DFT results

Sc₄Zr₂In₃N₃ in C2/c, monoclinic; DFT-r2SCAN; states at the Fermi level 0.36 per eV per atom